[DFT-PBEsol] YInSe2 [No. 166] (remark: doubtful: it relaxed to a cell whose proportions differ from the given one's by over 8%): maximum zone-centre phonon frequency ω_max of the modelled cell = 201.5 1/cm
[r2SCAN+D3(BJ)] Se3S [P1]: maximum zone-centre phonon frequency ω_max of the modelled cell = 411.7 1/cm, ΔE_mix vs. C2221 S and C2221 Se = 15.89 meV/atom
[MACE-MPA-0+D3(BJ) (machine-learned potential)] MgAlGaO4 [Cmc21]: maximum zone-centre phonon frequency ω_max of the modelled cell = 748.5 1/cm, mixing enthalpy with respect to Cmcm MgAl2O4 and Cmcm MgGa2O4 = 3.334 meV/atom
[B3LYP] MgK2ZnH4F2 [No. 139]: maximum zone-centre phonon frequency ω_max of the modelled cell = 1481 1/cm
[DFT-r2SCAN] CaAl2Ga2O7 [No. 2]: maximum zone-centre phonon frequency ω_max of the modelled cell = 887.4 1/cm, mixing enthalpy with respect to C2/c CaGa4O7 and C2/c CaAl4O7 = 2.878 meV/atom
[DFT-r2SCAN] Zn3InAlSe3S3 [No. 1]: maximum zone-centre phonon frequency ω_max of the modelled cell = 433.2 1/cm, mixing enthalpy with respect to R3 Zn3InAlSe6 and R3 Zn3InAlS6 = 2.557 meV/atom
[DFT-PBEsol] K2AgRhF6 [No. 225]: maximum zone-centre phonon frequency ω_max of the modelled cell = 515.5 1/cm
[DFT-PBEsol] tin dichloride [No. 11]: maximum zone-centre phonon frequency ω_max of the modelled cell = 213.3 1/cm
[PBEsol+D3] MgAs4 [No. 14]: maximum zone-centre phonon frequency ω_max of the modelled cell = 314.9 1/cm
[SevenNet-0 (machine-learned potential)] MoPt3 [P63/mmc]: maximum zone-centre phonon frequency ω_max of the modelled cell = 143.3 1/cm
[DFT-PBEsol] chalcopyrite copper thiogallate: maximum zone-centre phonon frequency ω_max of the modelled cell = 356.4 1/cm
[r2SCAN+D3(BJ)] Hg3Sb2Cl2 [No. 2]: maximum zone-centre phonon frequency ω_max of the modelled cell = 267.8 1/cm
[SevenNet-l3i5 (machine-learned potential)] CoRh3Si8 [No. 89]: maximum zone-centre phonon frequency ω_max of the modelled cell = 357.9 1/cm, mixing enthalpy with respect to I4/mcm CoSi2 and I4/mcm RhSi2 = 13.89 meV/atom
[DFT-HSE06] MnTe [F-43m]: maximum zone-centre phonon frequency ω_max of the modelled cell = 189.2 1/cm, largest on-site spin moment = 4.716 μB; vs lab value: MnTe (NiAs type, P63/mmc): ordered moment = 5 μB (for Mn)
[SevenNet-0 (machine-learned potential)] CuAuSb4 [Fdd2] (remark: doubtful: it relaxed to a cell whose proportions differ from the given one's by over 8%): maximum zone-centre phonon frequency ω_max of the modelled cell = 167.5 1/cm
[DFT-r2SCAN] Cs2CoCl6 [Fm-3m] (remark: doubtful: the cells may be in different spin or electronic states, so their differences needn't come from the stated change): maximum zone-centre phonon frequency ω_max of the modelled cell = 314.9 1/cm
[DFT-r2SCAN] spinel magnesium indate [No. 227]: maximum zone-centre phonon frequency ω_max of the modelled cell = 595.9 1/cm
[DFT-HSE06] CuAgIn2S4 [I-4]: maximum zone-centre phonon frequency ω_max of the modelled cell = 326.8 1/cm, mixing enthalpy with respect to I-42d CuInS2 and I-42d AgInS2 = 6.764 meV/atom
[r2SCAN+D3(BJ)] CsRbNa2Cd2O4 [No. 8]: maximum zone-centre phonon frequency ω_max of the modelled cell = 495.4 1/cm, mixing enthalpy with respect to C2/m CsNaCdO2 and C2/m RbNaCdO2 = 2.710 meV/atom
[DFT-PBEsol] Mg2NbN3 [C2/c]: maximum zone-centre phonon frequency ω_max of the modelled cell = 779.8 1/cm
[SevenNet-0 (machine-learned potential)] AcCuF6 [C2/m], at 5 GPa: maximum zone-centre phonon frequency ω_max of the modelled cell = 546.6 1/cm
[DFT-PBEsol] MgHgTeSe [Pmm2]: maximum zone-centre phonon frequency ω_max of the modelled cell = 271.9 1/cm, mixing enthalpy with respect to P-4m2 MgHgTe2 and P-4m2 MgHgSe2 = 12.20 meV/atom
[DFT-r2SCAN] α-silver gallate: maximum zone-centre phonon frequency ω_max of the modelled cell = 670.4 1/cm
[DFT-PBEsol] MgMn3SeTe3 [No. 5], on the lattice of MgMn3STe3: maximum zone-centre phonon frequency ω_max of the modelled cell = 287.8 1/cm, largest on-site spin moment = 4.020 μB
[DFT-r2SCAN] InGaP2 [Cmmm]: maximum zone-centre phonon frequency ω_max of the modelled cell = 379.3 1/cm, mixing enthalpy with respect to P42/mnm GaP and P42/mnm InP = 18.00 meV/atom
[DFT-PBEsol] LaBiAl2O6 [No. 107]: maximum zone-centre phonon frequency ω_max of the modelled cell = 770.3 1/cm
[DFT-PBEsol] WO3 [P4/nmm], -3.6% biaxial strain in the (100) plane, other dimensions held: maximum zone-centre phonon frequency ω_max of the modelled cell = 1130 1/cm, E_strained − E_unstrained = 48.93 meV/atom, direction-averaged in-plane stress σ_ip (positive for tension) = -17.57 GPa
[HSEsol] BaZn2AgGa [No. 107]: maximum zone-centre phonon frequency ω_max of the modelled cell = 187.7 1/cm
[DFT-r2SCAN] AgHg2GaSeS3 [No. 8]: maximum zone-centre phonon frequency ω_max of the modelled cell = 328.9 1/cm, mixing enthalpy with respect to I-42m AgHg2GaSe4 and I-42m AgHg2GaS4 = 2.501 meV/atom
[DFT-r2SCAN] RbScGeBr3Cl3 [P1]: maximum zone-centre phonon frequency ω_max of the modelled cell = 299.9 1/cm, mixing enthalpy with respect to P312 RbScGeCl6 and P312 RbScGeBr6 = -1.952 meV/atom
[DFT-r2SCAN] L12 SnPt3 [No. 221]: maximum zone-centre phonon frequency ω_max of the modelled cell = 178.3 1/cm, isotropic Poisson ratio (VRH) = 0.368, longitudinal acoustic velocity (polycrystalline average) = 4.160 km/s, polycrystalline shear wave velocity = 1.901 km/s, θ_D from elastic constants = 251.3 K
[PET-OMat-S (machine-learned potential)] BaMnSO [P21/m], +2% biaxial strain in the (010) plane, other dimensions held: maximum zone-centre phonon frequency ω_max of the modelled cell = 586.0 1/cm, E_strained − E_unstrained = 6.995 meV/atom, direction-averaged in-plane stress σ_ip (positive for tension) = 2.458 GPa